{"formula": "3C-SiC", "sg": "F-43m", "case": "3C polytype", "xc": "r2SCAN", "top of the phonon bands (216-site supercell, without LO-TO splitting) [cm-1]": 965}
{"formula": "gaseous AgI", "case": "name: silver monoiodide", "xc": "r2SCAN-D4//ωB97X-D3(BJ)", "remark": "not checked against measurements; probably a little low, as the bonds to iodine come out too short", "vertical electron affinity [eV]": 1.56, "anion vertical detachment energy [eV]": 1.74}
{"formula": "amorphous mixed oxide of indium, gallium and zinc in the atomic proportions 4:2:3", "case": "In atom (bonded to 5 O at 2.05 to 2.23 Å), undefected host, quenched structure no. 4", "xc": "r2SCAN", "remark": "such values missed their lab check, which had only other elements; a learned potential made the glass", "quadrupole coupling C_Q of ¹¹⁵In [MHz]": -277, "field-gradient asymmetry η": 0.89}
{"formula": "first intermediate in the aqueous cleavage of the Si-O bond of SiF3-OGe(OH)3 (a cluster model of SiGe's oxide) by HF", "case": "3 further explicit waters, etchant at 1 mol/L, associative path; at this point: adduct", "xc": "ωB97M-V/SMD//B3LYP-D4", "Si-O Wiberg bond order (bond to the leaving group)": 0.69, "intrinsic atomic orbital charge on the central Si [e]": 2.05, "intrinsic atomic orbital charge on the leaving O [e]": -0.98}